DFT results

Crystal; Symmetry; Case; Functional; Remark; Result
La2Rh4NiAs3; C222; Au substituting for Rh (site 2 of 3), 1 in 12; AM05; -; "DOS within ~0.4 eV of E_F 0.824 states/eV per atom; degree of spin polarisation around E_F -8.90 %; net spin magnetisation per cell 1.819 Bohr magnetons; largest single-site spin moment (m_max) 0.399 Bohr magnetons"
barium platinum gallium germanide Ba₂Pt₆GaGe; R-3m, #166; neutral V_Pt center, periodic cell with 30 atoms; HISS; -; DOS within ~0.4 eV of E_F 0.289 states/eV per atom
Ti2MoC2Si; P-6m2; P substituting for C (next to 3 Mo and 3 Ti), 1 in 16; PBEsol; -; DOS within ~0.4 eV of E_F 0.398 states/eV per atom
Pd8Zn2As; Immm; neutral Zn-on-Pd antisite (next to 8 Pd and 4 Zn), 33-atom cell; PBEsol; -; DOS within ~0.4 eV of E_F 0.410 states/eV per atom
intermetallic NbCo₅; F-43m, #216; Mo_Nb center, substituted fraction x = 1/4; r²SCAN; doubtful; "DOS within ~0.4 eV of E_F 1.146 states/eV per atom; degree of spin polarisation around E_F -54.24 %; net spin magnetisation per cell 29.65 Bohr magnetons; largest single-site spin moment (m_max) 1.757 Bohr magnetons"
intermetallic Mg₄Au₂Sn; R-3m, #166; neutral V_Sn center, periodic cell with 28 atoms; r²SCAN; -; DOS within ~0.4 eV of E_F 0.337 states/eV per atom
yttrium manganese carbide YMnC₂; P6₃/mmc, #194; -; PBEsol; -; "DOS within ~0.4 eV of E_F 0.532 states/eV per atom; degree of spin polarisation around E_F 12.46 %; largest single-site spin moment (m_max) 1.643 Bohr magnetons"
SrRhF6; R-3m; neutral F interstitial, 24-atom cell; PBEsol; -; "DOS within ~0.4 eV of E_F 0.441 states/eV per atom; degree of spin polarisation around E_F -52.58 %; net spin magnetisation per cell 2 Bohr magnetons; largest single-site spin moment (m_max) 0.584 Bohr magnetons"